Computed values

Q: What does binary-encounter-Bethe (BEB) theory on G0W0 levels//ωB97X-D3(BJ) give for gaseous GaH2(OtBu) (name: (tert-butoxo)dihydridogallium) (remark: not checked against measurements)?
A: The electron-impact ionization rate coefficient (Maxwellian electrons, kT = 2 eV) is 3e-16 m³/s, the electron-impact ionization rate coefficient (Maxwellian electrons, kT = 3 eV) is 2.8e-15 m³/s, the electron-impact ionization rate coefficient (Maxwellian electrons, kT = 5 eV) is 2e-14 m³/s and the electron-impact ionization rate coefficient (Maxwellian electrons, kT = 10 eV) is 1.1e-13 m³/s.

Task: estimate the binary-encounter-Bethe (BEB) theory on G0W0 levels//ωB97X-D3(BJ) result for gaseous SiH2(CO) (name: carbonyldihydridosilicon) (remark: not checked against measurements).
Answer: electron-impact ionization rate coefficient (Maxwellian electrons, kT = 2 eV) 3.6e-16 m³/s, electron-impact ionization rate coefficient (Maxwellian electrons, kT = 3 eV) 2.4e-15 m³/s, electron-impact ionization rate coefficient (Maxwellian electrons, kT = 5 eV) 1.3e-14 m³/s and electron-impact ionization rate coefficient (Maxwellian electrons, kT = 10 eV) 5.9e-14 m³/s